Compound	Symmetry	Functional	States at the Fermi level [per eV per atom]
hexagonal Mg2Cu3In3	P63/mcm	r2SCAN meta-GGA	0.28